Computed values

When cubic perovskite SrSnO3 is calculated with rigid-ion Morse (force field), the shear modulus (VRH average) is 92.97 GPa, the polycrystalline Young's modulus (Hill) is 232.5 GPa, the c11 is 288.4 GPa, the c12 is 88.64 GPa, the c44 is 88.63 GPa and the Poisson's ratio (Hill) is 0.250. When Cu2InGaO4 (space group P-3m1) is calculated with rev-vdW-DF2+U (remark: doubtful), the reciprocal of the direction-averaged inverse hole effective mass is 2.386 mₑ.